Calculations on [Ta(H2P2O7)(OH)3(H2O)] dissolved in water (distorted octahedral, singlet, ligand bound by 2 phosphoryl O, protonated at phosphoryl O ×2; ligand, in any protonation state: pyrophosphate) with B3LYP-D4/C-PCM with no outer waters yield a shortest bond length from Ta to the ligand's phosphoryl O of 2.066 Å, a longest bond length from Ta to the ligand's phosphoryl O of 2.071 Å, a shortest distance from Ta to a coordinated hydroxide oxygen of 1.900 angstrom, a longest Ta–O(hydroxo) distance of 1.908 angstrom and a Ta–O(H2O) bond length of 2.244 angstrom.